Calculated properties

Crystal  Symmetry  System  Method  Remark  Result
Pt3TiSSe7  #156  -  PBE+D3(BJ)  doubtful  electronic density of states near the Fermi level (within about 0.4 eV) 0.283 states/eV per atom; near-EF spin polarization 14.38 %
ZrTiMoSi6  P2  Y substituting for Zr, 1 in 4  PBEsol  -  electronic density of states near the Fermi level (within about 0.4 eV) 0.321 states/eV per atom
Li2MgTl  Fm-3m  -  PBE  doubtful  electronic density of states near the Fermi level (within about 0.4 eV) 0.295 states/eV per atom
Hf6CN5  #164  S_N (site 1 of 3), 1 in 15  PBE  -  electronic density of states near the Fermi level (within about 0.4 eV) 0.277 states/eV per atom
Co9TaTi2  #123  -  SCAN  -  electronic density of states near the Fermi level (within about 0.4 eV) 0.881 states/eV per atom
rock-salt ZrC  Fm-3m  Y substituting for Zr, 1 in 16  LDA  -  electronic density of states near the Fermi level (within about 0.4 eV) 0.167 states/eV per atom
Co16MoNbTi6  #121  -  PBE  -  electronic density of states near the Fermi level (within about 0.4 eV) 1.473 states/eV per atom; near-EF spin polarization -8.43 %; maximum local spin moment 0.316 μ_B
MoWSi4  #11  -  LDA  -  electronic density of states near the Fermi level (within about 0.4 eV) 0.127 states/eV per atom
Al6La  #125  Ba_La, 1 in 4  PBEsol  -  electronic density of states near the Fermi level (within about 0.4 eV) 0.311 states/eV per atom
TiZrN2  #12  -  LDA  -  electronic density of states near the Fermi level (within about 0.4 eV) 0.400 states/eV per atom
Hf2CuZnSi4  P-4m2  -  PBE  -  electronic density of states near the Fermi level (within about 0.4 eV) 0.170 states/eV per atom
hcp Hf  P63/mmc  neutral Hf vacancy, 36-atom cell  r²SCAN  -  electronic density of states near the Fermi level (within about 0.4 eV) 0.809 states/eV per atom